At the r²SCAN level, Mg$_{3}$Zn$_{3}$Al$_{4}$N$_{8}$ [C2] (uniaxial strain ε = -3% along [010]) shows an average volume per atom of 11.1 Å3/atom. According to LDA, ScInN$_{2}$ [P4/mmm] has an average volume per atom of 11.6 Å3/atom.